Computed values

We ran DFT-r2SCAN on Fr2RbAsF6 (space group Fm-3m) and found that its density of states effective mass for electrons is 4.4 m₀, its effective density of states at the conduction band edge at 300 K is 2.3e+20 cm⁻³, its CB1–CB2 separation is 0.33 eV, its m_h* is 2.8 m₀, its density of states effective mass of holes is 5.9 m₀ and its N_v at 300 K is 3.6e+20 cm⁻³.

We ran r²SCAN+rVV10 on P4S6 (space group P21/m) and found that its density of states effective mass for electrons is 1.7 m₀, its effective density of states at the conduction band edge at 300 K is 5.4e+19 cm⁻³, its CB1–CB2 separation is 0.23 eV, its m_h* is 1.7 m₀, its density of states effective mass of holes is 2.9 m₀ and its N_v at 300 K is 1.2e+20 cm⁻³.

We ran r²SCAN+rVV10 on Cs2CaIBr3 (space group Immm) and found that its density of states effective mass for electrons is 0.40 m₀, its effective density of states at the conduction band edge at 300 K is 6.5e+18 cm⁻³, its CB1–CB2 separation is 0.12 eV, its m_h* is 5.9 m₀, its density of states effective mass of holes is 10 m₀ and its N_v at 300 K is 8e+20 cm⁻³.

We ran r²SCAN+rVV10 on C8H10Cl2O4Pb2 (space group P2_1/c) and found that its density of states effective mass for electrons is 2.9 m₀, its effective density of states at the conduction band edge at 300 K is 1.2e+20 cm⁻³, its CB1–CB2 separation is 0.06 eV, its m_h* is 2.3 m₀, its density of states effective mass of holes is 2.3 m₀ and its N_v at 300 K is 9e+19 cm⁻³.